Simulation summary

| Crystal | Space group | System | Method | Remark | Change in work of separation per Al solute atom vs. the undoped crystal, without surface relaxation [eV] | Rigid-block cohesive strength estimated at the separation of maximum traction in r2SCAN [GPa] | Relative shift of the maximum traction from the pure-crystal value, estimated at the opening of maximum traction in r2SCAN [%] |
|---|---|---|---|---|---|---|---|
| Si | No. 227 | cleavage fracture on a (111) plane decorated with Al_Si substitutional defects, 1 Al per 4 primitive in-plane unit cells (planar density 1.95 × 10¹⁴ cm⁻²), electrically neutral cell, fracture plane between layers initially 2.36 Å apart | r²SCAN+rVV10 on r²SCAN geometries | not checked against measurements | -0.52 | 21.5 | -5.4 |